Sc2ZrZn (P4/mmm), neutral Sc-on-Zr antisite, 32-atom cell; r²SCAN; mean outward shift of the defect site's first shell of neighbours 0.033 Å; largest shift of a host atom 0.040 Å